Calculated properties

According to PBEsol ΔSCF on r2SCAN geometries, S on O's site next to interstitial H in α-quartz SiO2 [P3221] (charge -1, atom: S with 2 Si at 2.02 to 2.40 Å, part of the defect) (remark: such values missed their lab check, which had only other elements) has a core-level S 2p binding-energy shift (relative to S on O's site at charge 0) of -2.42 eV.
At the r2SCAN ΔSCF level, a nearest-neighbor C(S)–C(S) pair in molybdenite (moly disulfide) [No. 194] (2H polytype, at the measured lattice, charge -2, atom: S with 3 Mo at 2.39 to 2.42 Å, 3.2 Å from the defect) (remark: such values missed their lab check, which had only other elements) shows a core-level S 2p binding-energy shift (relative to the perfect crystal) of -0.94 eV, an initial-state part of the S 2p shift (relative to the perfect crystal) of -0.93 eV and a final-state (screening) part of the S 2p shift (relative to the perfect crystal) of -0.01 eV.